Computed values

## L12 TiPt3 (Pm-3m)
r2SCAN, from the optical spectrum results
free-carrier plasma frequency ωp: 2.60 eV

## HfSeS (R3m)
DD-RSH-CAM with spin-orbit coupling results
calculated Eg^dir − Eg (DD-RSH-CAM): 1.28 eV

## rhombohedral Pb2PoSe (R-3m)
r2SCAN+rVV10 results
minimum optical vibrational frequency: 24 1/cm
highest Γ-point phonon frequency including LO–TO splitting: 132 1/cm

## monoclinic Sr3InGeN2 (P2_1/m)
r2SCAN+rVV10 results
magnetic moment per atom: 0.0 μB per atom

## Na2PdPtH6 (Fm-3m)
r2SCAN results
volume: 9 Å3/atom

## monoclinic TbBiNb2O8 (P2)
r2SCAN results
hydrostatic piezoelectric coefficient dh: 2.6 pC/N
minimum principal piezoelectric strain coefficient for a field along the polar axis: -3.5 pC/N
maximum shear-mode piezoelectric charge coefficient: 10.7 pC/N
maximum thickness-shear mode (TSM) coupling k²: 1.9 %

## tetragonal NaMgN (P4/nmm)
r2SCAN+rVV10 with independent particles and r2SCAN+rVV10's gap results
high-frequency dielectric constant ε∞ in the independent-particle approximation: 5.02
variation of the optical absorption onset with polarisation: 0.83 eV

## trigonal Rb2O (P-3m1)
r2SCAN results
remark: or more
hole effective mass in the heaviest direction: 50 m_0

## monoclinic LaCI (C2/m)
r2SCAN+rVV10 results
volume: 28 Å3/atom

## orthorhombic CsAgHfS3 (Cmcm)
r2SCAN+rVV10 results
volume: 25 Å3/atom

## hexagonal K4LiTa3O10 (P6_3mc)
r2SCAN results
magnetic moment per atom: 0.0 μB per atom

## rhombohedral SrZrN2 (R-3m)
r2SCAN+rVV10 results
volume: 14 Å3/atom

## hexagonal LuRh6Ge4 (P-6m2)
r2SCAN results
photon-energy span of the hyperbolic band: 0.00 eV
chroma C*: 4
perceptual lightness L*: 76
CIELAB red–green component: 4
colour coordinate b*: 0.00
minimum principal-axis plasma energy ħω_p,min: 3.03 eV

## trigonal Ca3O2Te (P-3m1)
r2SCAN results
volume: 19 Å3/atom

## NiSbS (P213)
r2SCAN results
D_calc: 6.76 g cm⁻³
ΔE vs. competing phases: -12 meV per atom
crystal binding energy relative to isolated atoms: 3.73 eV per atom
N(EF): 0.40 per eV per atom
experimental value: density = 6.65 g/cm³ (ullmannite)

## NbSbO4 (Cc)
HSE06 results
calculated E_gap: 3.7 eV
experimental value: NbSbO4 (Pna21): band gap = 3.1 eV (powder)

## Li2ZnSiS4 (I-4)
HSE06 results
calculated smallest valence-to-conduction band separation at the same k-point: 4.57 eV
D_calc: 2.51 g cm⁻³
ΔE vs. competing phases: -22 meV per atom

## double perovskite Ba2YNbO6
r2SCAN results
magnetic moment per atom: 0.0 μB per atom

## trigonal Cs2TeO3 (P-3)
r2SCAN results
volume: 27 Å3/atom

## orthorhombic VRh (Cmmm)
phonons alone in PBEsol, at 300 K results
electron mean free path at room temperature: 6.7 nm

## tetragonal Zn2SnGeAs4 (I-4)
r2SCAN with independent particles and r2SCAN's gap, where absorption reaches 1 per μm results
photon energy at α = 1 × 10⁴ cm⁻¹: 0.64 eV

## Tl2IBr (Amm2)
r2SCAN+rVV10 results
hole effective mass in the heaviest direction: 8.07 m_0
energy separation between the highest and second-highest valence bands at the VBM k-point: 0.69 eV
smallest splitting between the lowest and next conduction bands near the conduction band minimum: 0.52 eV
minimum splitting between the top two valence bands near the VBM: 0.29 eV

## hexagonal Li3Al2 (P6_3/mmc)
r2SCAN+rVV10 results
D_calc: 1.36 g cm⁻³
ΔE vs. competing phases: 157 meV per atom
crystal binding energy relative to isolated atoms: 2.50 eV per atom
N(EF): 0.21 per eV per atom

## trigonal K3ICl4 (P-3m1)
r2SCAN results
magnetic moment per atom: 0.0 μB per atom

## monoclinic NbO2(OCN) (Cm)
r2SCAN, harmonic results
lowest optical phonon frequency ω_opt(Γ) in r2SCAN (< 0 if imaginary): 97 1/cm
max. phonon frequency at q = 0 (r2SCAN, without NAC): 2279 1/cm
lowest r2SCAN phonon frequency at zone-boundary points q = G/2 (negative if imaginary): -51 1/cm
largest-magnitude imaginary frequency in the r2SCAN phonon spectrum (shown as negative, 0 if none): -51 1/cm
upper limit of the r2SCAN phonon spectrum: 2387 1/cm

## orthorhombic KNaSe3 (Cmc2_1)
HSE06 results
calculated smallest valence-to-conduction band separation at the same k-point: 1.78 eV

## RbSn2Br5 (I4/mcm)
DD-r2SCANH with spin-orbit coupling results
smallest vertical gap relative to the band gap Eg, both from DD-r2SCANH: 0.21 eV

## orthorhombic PbBrCl (Pnma)
r2SCAN+rVV10 results
remark: without LO-TO splitting
ω_max(Γ): 199 1/cm

## trigonal Cs2Li5P2 (P-3m1)
r2SCAN results
magnetic moment per atom: 0.0 μB per atom

## TlInPb2 (R-3m)
r2SCAN results
volume: 30 Å3/atom

## Y3Ni2 (R-3)
r2SCAN results
calculated E_gap: 0.0 eV

## Ac2Hg3Ga5 (P-4m2)
r2SCAN results
magnetic moment per atom: 0.0 μB per atom